| formula | space group | theory | result |
|---|---|---|---|
| Co2HfMg | P4/mmm | r²SCAN | mean Bader charge (Mg) 1.57 e; mean Bader charge (Hf) 1.23 e; mean Bader charge (Co) -1.40 e |
| SnNi2Hf2 | Cmmm | r²SCAN | states at the Fermi level 0.49 per eV per atom |
| TcTlCl4 | P-1 | r2SCAN+rVV10 | mean Bader charge (Tl) 0.77 e; mean Bader charge (Tc) 1.28 e; mean Bader charge (Cl) -0.51 e |
| V5Cr5P6 | Amm2 | r²SCAN | plasma frequency 2.70 eV; rms Fermi velocity 2.36 ×10⁵ m/s; resistivity times mean free path 17.5 ×10⁻¹⁶ Ω m²; lowest plasma frequency 2.17 eV; highest plasma frequency 3.41 eV; resistivity times mean free path along best axis 11.1 ×10⁻¹⁶ Ω m² |